Computed values

amorphous HfO2 with 6.7 F per nm², reaction Mo(CO)6 → Mo(CO)5* + CO, 1.19 nm² cell, gas at 10 Pa by transition-state theory on rev-vdW-DF2//r²SCAN+rVV10 (remark: this method missed its lab check on sticking probabilities; includes a rearrangement of the surface; one patch of a glass that a learned potential made; the slab has a lower form) → log10 of the net rate per site in s⁻¹ at 150 °C, ignoring competing reactions -10.4, log10 of the net rate per site in s⁻¹ at 250 °C, ignoring competing reactions -8.5, log10 of the net rate per site in s⁻¹ at 350 °C, ignoring competing reactions -7.3, log10 of the net rate per site in s⁻¹ at 450 °C, ignoring competing reactions -6.3